Simulation summary

1. CaMg5Se6 (space group C2/m), (131) surface, ending in CaMg5Se5 over Se, from the bulk band edges: r2SCAN VBM depth below vacuum 5.19 eV
2. Ni0.5Mg0.5MoO4 (space group P2/c), random alloy: r2SCAN+U mean nearest-neighbor Ni–O bond distance 2.07 Å, mean nearest-neighbor Mg–O bond distance 2.09 Å
3. B6 Fe5(001) (space group Cmmm, no. 65), top layer Fe₃B₂, then Fe₂B₄: r2SCAN work function φ 4.43 eV
4. Ni9 Rh1 Ti2 (space group P4/mmm, no. 123), Ni_Rh + Rh_Ni antisite pair, charge: 0: r2SCAN swap energy ΔE_swap for two nearby atoms -0.64 eV
5. mikasaite (Fe₂(SO₄)₃), (0001) face, top layer Fe, then 3 O: r2SCAN+U position of filled surface states above the valence band edge 0.27 eV, unoccupied surface-state depth (E_c − E_ss) 0.35 eV, scalar surface stress ½ Tr f (positive if tensile) -0.5 N/m
6. barite (BaSO₄), O interstitial: DD-RSH-CAM trap level E_t − E_v (-/2-) 6.55 eV, trap depth E_c − E_t (-/2-) 4.11 eV
7. Ta5Al3C (space group P63/mcm), (0001) surface, ending in half a plane of Ta2C over Ta3Al3: r2SCAN surface energy per unit area 2.83 J/m^2
8. chalcopyrite CuAlS₂ (space group I4̄2d, no. 122), Cu antisite on the Al site: DD-RSH-CAM (remark: further charges may be stable) trap level E_t − E_v (0/-) 1.19 eV, trap depth E_c − E_t (0/-) 2.75 eV, trap level E_t − E_v (-/2-) 2.65 eV, trap depth E_c − E_t (-/2-) 1.29 eV
9. C₁₄H₁₁KO₄ (space group C2/c, no. 15): HSE06 theoretical bandgap in the monolayer limit 4.51 eV
10. Cl6 O1 Sr4(101̄0) (space group P6₃mc, no. 186), top layer Cl, then 2 Cl: r2SCAN+rVV10 surface energy per unit area 0.36 J/m^2
11. monoclinic Ta₆S, neutral S-site vacancy, in the sulfur-rich limit: r2SCAN energy of formation 3.48 eV
12. ZnRhF5 (space group C2/c), interstitial Zn: r2SCAN with HSE06 band edges (remark: further charges may be stable) free-to-bound emission linewidth at 300 K (hole capture in charge state +1) 0.53 eV